## deprotonation of [Cr(HSO4)(H2O)5]²⁺ in water to give [Cr(SO4)(H2O)5]⁺ and H⁺, ligand, in any protonation state: sulfate
ωB97M-V/SMD//B3LYP-D4 with no outer waters and a literature proton hydration energy results
remark: this method missed its lab check; the method's mean absolute error on like measurements is 4.1 log units
acid dissociation constant (pKa) at 25 °C: -11.1
Δ_rG° at 25 °C: -63.6 kJ/mol

## reaction [Pb(C6H4O2)(H2O)2](aq) ⇌ [Pb(C6H4O2)(OH)]⁻(aq) + H2O + H⁺(aq), ligand, in any protonation state: catecholate
ωB97M-V/SMD//B3LYP-D4 with no outer waters and a literature proton hydration energy results
remark: this method missed its lab check; the method's mean absolute error on like measurements is 4.1 log units
acid dissociation constant (pKa) at 25 °C: 9.9
Δ_rG° at 25 °C: 56.4 kJ/mol

## dissociation of [Sn(C2H6O7P2)(OH)(H2O)]⁻ into [Sn(C2H4O7P2)(H2O)2]²⁻ and H⁺ in water, ligand, in any protonation state: 1-hydroxyethane-1,1-diphosphonate
DLPNO-CCSD(T)/CBS//B3LYP-D4 plus ωB97M-V/SMD solvation with no outer waters and a literature proton hydration energy results
remark: the same calculation in ωB97M-V/SMD missed its lab check; the method's mean absolute error on like measurements is 4.4 log units
acid dissociation constant (pKa) at 25 °C: 9.3

## the aqueous equilibrium [Mn(C2H4NO2)(H2O)4]⁺ ⇌ [Mn(C2H4NO2)(OH)(H2O)3] + H⁺, ligand, in any protonation state: glycinate
r2SCAN-D4/SMD//B3LYP-D4 with no outer waters and a literature proton hydration energy results
remark: the same calculation in ωB97M-V/SMD missed its lab check; the method's mean absolute error on like measurements is 4.0 log units
acid dissociation constant (pKa) at 25 °C: 11.8